## CsNa2AsSe4 (space group I-42m, no. 121)
PET-MAD-S 1.6+D3(BJ) (machine-learned potential) results
stiffness matrix element C44: 4.75 GPa
Poisson's ratio from the Hill-averaged bulk and shear moduli: 0.339
aggregate compressional wave velocity VP: 2.915 km s⁻¹
transverse wave speed cT in a polycrystalline solid: 1.440 km s⁻¹
elastic-constant Debye temperature TD: 153.0 K